Simulation summary

Within DFT-r2SCAN, tetragonal Ta$_{5}$Si$_{3}$ (112) is found to have a work function of 3.88 eV.
Within DFT-r2SCAN, the (201) surface of TiNi6Cu (P4/mmm) is found to have a work function of 4.82 eV.
Within DFT-r2SCAN, Ho$_{2}$S (011) (Pnma) is found to have a work function of 2.82 eV.
The (201) surface of Ti4N (Cmmm) was studied in DFT-r2SCAN, where its work function equals 4.25 eV.
LuMn$_{6}$Ge$_{6}$ (10$\bar{1}$1) (P6/mmm) was studied in DFT-r2SCAN, where its work function equals 4.52 eV.
The (001) surface of CuS2Br6 (P-1) was studied in r2SCAN+rVV10, where its work function equals 5.42 eV.
Within DFT-r2SCAN, orthorhombic perovskite CaRuO$_{3}$ (100) is found to have a work function of 4.50 eV.
Within DFT-r2SCAN, Hf$_{2}$NiAl$_{3}$ (11$\bar{2}$0) (R$\bar{3}$m) is found to have a work function of 4.24 eV.